First-principles data

We ran DFT (PBEsol) on a neutral platinum antisite on the rhodium site (Pt_Rh) in Rh2PtS4 in I41/amd, tetragonal (28 atoms per supercell) and found that its DOS within ~0.4 eV of EF is 0.493 states/eV per atom.
We ran DFT (PBEsol) on a neutral nickel antisite on the silicon site (Ni_Si) in NiY2Si3 in P6/mmm, hexagonal (24 atoms per supercell) and found that its DOS within ~0.4 eV of EF is 0.508 states/eV per atom.